First-principles data

DD-RSH-CAM predicts that Hf substituting for Y in beta-Y2Si2O7 [C2/m] (1 in 6) (remark: doubtful: differences from other cells or methods may come from unequal k-meshes, smearings or other settings) has a largest local spin magnetic moment μ_spin of 0.372 μ_B.
DFT (PBEsol) gives the (010) surface of LaCrSe3 [Pnma] (3.9 Å film) a largest local spin magnetic moment μ_spin of 2.651 μ_B.
r2SCAN meta-GGA predicts that a sheet of NiPSe3 [C2/m] (2 layers) (remark: not the ground state) has a largest local spin magnetic moment μ_spin of 1.365 μ_B.
r2SCAN meta-GGA predicts that the (100) face of VBiO3 [Pnma, orthorhombic] (8.4 Å thick) has a largest local spin magnetic moment μ_spin of 1.702 μ_B.
HSE06 hybrid DFT predicts that Zr2MnPt9 [P4/mmm, tetragonal] has a largest local spin magnetic moment μ_spin of 4.465 μ_B.
HISS gives the (100) face of TbAgTe2 [P-421m, tetragonal] (6.9 Å thick) (remark: not the ground state) a largest local spin magnetic moment μ_spin of 6.038 μ_B.
WC gives H6CoN2Cl2 [Imma, orthorhombic] a largest local spin magnetic moment μ_spin of 0.859 μ_B.
HSE06 hybrid DFT predicts that GdVO4 [I41/amd, tetragonal] has a largest local spin magnetic moment μ_spin of 6.941 μ_B.
BEEF-vdW predicts that MnTe2S6 [C2/m] has a largest local spin magnetic moment μ_spin of 2.844 μ_B.
MS2 predicts that LiMnPO5 [P-1, triclinic] has a largest local spin magnetic moment μ_spin of 2.516 μ_B.
DFT (PBEsol) gives Nb substituting for Mo in MoInF6 [R-3] (1 in 4) a largest local spin magnetic moment μ_spin of 1.921 μ_B.
HISS predicts that the (010) face of SmSeO3Cl [Pnma, orthorhombic] (3.6 Å thick) has a largest local spin magnetic moment μ_spin of 4.862 μ_B.
HSE12 predicts that Mg2MnSe3 [Imm2, orthorhombic] (remark: not the ground state) has a largest local spin magnetic moment μ_spin of 4.545 μ_B.
HISS gives AgCuF6 [R-3] a largest local spin magnetic moment μ_spin of 1.321 μ_B.
rVV10 gives an In dopant on a Sn site (site 2 of 2) in TiSn4S10 [P-3m1, trigonal] (1-in-16 replacement) a largest local spin magnetic moment μ_spin of 0.118 μ_B.
r2SCAN meta-GGA gives the (100) face of Ni2Ge3O8 [C2/m, monoclinic] (4.7 Å thick) a largest local spin magnetic moment μ_spin of 1.577 μ_B.